r²SCAN run on La2O [Fd-3m] finished: mass that the first step takes up as Ni = 8.9 %
r²SCAN run on ScTi9N9 [P-1] finished: mass that the first step takes up as Ni = 29.3 %